Calculated properties

Formula  Space group  Case  Theory  Remark  Result
BAl3Sb4  #160  -  PBEsol  -  density of states within about 0.2 eV of the Fermi level 0.035 states/eV per atom
NiCu2  #139  keeping the NiAu2 lattice  PBEsol  doubtful: the average over energy may be far from the value at the Fermi level itself, and can even change the other way  density of states within about 0.2 eV of the Fermi level 1.007 states/eV per atom; mean Fermi velocity 2.946 10⁵ m/s
PtZn2  I4/mmm  -  r2SCAN  -  density of states within about 0.2 eV of the Fermi level 0.368 states/eV per atom; mean Fermi velocity 7.198 10⁵ m/s; Drude plasma energy (mean over directions) 7.166 eV; Drude plasma energy (in the basal plane) 6.288 eV; Drude plasma energy (along c) 8.659 eV; resistivity times mean free path, ρλ (mean over directions) 9.384 10⁻¹⁶ Ω m²
Ba4La2AlInO2  #139  -  vdW-DF-C09  -  density of states within about 0.2 eV of the Fermi level 0.783 states/eV per atom
NiAuIn2  P-3m1  -  OFR2  -  density of states within about 0.2 eV of the Fermi level 0.419 states/eV per atom; mean Fermi velocity 8.591 10⁵ m/s
TaAg2  #63  -  r2SCAN  -  density of states within about 0.2 eV of the Fermi level 0.556 states/eV per atom; Drude plasma energy (mean over directions) 3.647 eV; resistivity times mean free path, ρλ (mean over directions) 15.43 10⁻¹⁶ Ω m²
Ti2TaS5Se  P3m1  at 6 GPa  rVV10  -  density of states within about 0.2 eV of the Fermi level 0.349 states/eV per atom
CGeSi4  #44  -  TASK  -  density of states within about 0.2 eV of the Fermi level 0.025 states/eV per atom
MnGaSi  I4/mmm  -2% biaxial strain in the (001) plane  WC  -  density of states within about 0.2 eV of the Fermi level 0.666 states/eV per atom
Sr2BaCd  #99  -  MS1  -  density of states within about 0.2 eV of the Fermi level 1.012 states/eV per atom; mean Fermi velocity 3.047 10⁵ m/s
Sc6Sn2C  #164  keeping the Sc6Sn2O lattice  r²SCAN-L  -  density of states within about 0.2 eV of the Fermi level 1.219 states/eV per atom
Fe4Ir  #87  under uniaxial strain of +3% in the [110] direction  GAM  -  density of states within about 0.2 eV of the Fermi level 0.574 states/eV per atom; spin polarisation near the Fermi level -45.43 %; largest spin moment on one atom 2.921 μB; energy relative to the unstrained cell 5.261 meV/atom; uniaxial stress, positive in tension 4.667 GPa